Calculated properties

Compound & Case & Functional & Remark & Result \\
\hline
gaseous AlHMe2 & name: hydridodimethylaluminium (DMAH) & ωB97M-V//ωB97X-D3(BJ) & - & cation relaxation energy (E_relaxed − E_neutral geometry) -0.82 eV \\
gaseous Cu(NH2)2 & name: diamidocopper & ωB97M-V//ωB97X-D3(BJ) & spin-contaminated & energy change on relaxation and rearrangement of the cation after vertical ionization -0.68 eV \\
gaseous ZrCl3(OCH2CF3) & name: trichloro(2,2,2-trifluoroethoxo)zirconium & ωB97M-V//ωB97X-D3(BJ) & - & energy change on relaxation and rearrangement of the cation after vertical ionization -1.12 eV; anion relaxation energy (E_relaxed − E_neutral geometry) -0.79 eV \\
gaseous MeNHNH2 & name: methylhydrazine & ωB97M-V//ωB97X-D3(BJ) & - & cation relaxation energy (E_relaxed − E_neutral geometry) -1.88 eV \\
gaseous (SiH3)2O & name: disiloxane & ωB97M-V//ωB97X-D3(BJ) & - & cation relaxation energy (E_relaxed − E_neutral geometry) -0.39 eV \\
gaseous MoF2Cl & name: chlorodifluoromolybdenum & ωB97M-V//ωB97X-D3(BJ) & - & cation relaxation energy (E_relaxed − E_neutral geometry) -0.44 eV; anion relaxation energy (E_relaxed − E_neutral geometry) -0.42 eV \\
gaseous Ga(GeH3)Cl2 & name: dichloro(germyl)gallium & ωB97M-V//ωB97X-D3(BJ) & - & cation relaxation energy (E_relaxed − E_neutral geometry) -0.80 eV; anion relaxation energy (E_relaxed − E_neutral geometry) -1.18 eV \\
gaseous Ga(allyl)2 & name: bis(allyl)gallium & ωB97M-V//ωB97X-D3(BJ) & - & cation relaxation energy (E_relaxed − E_neutral geometry) -0.90 eV; anion relaxation energy (E_relaxed − E_neutral geometry) -0.39 eV \\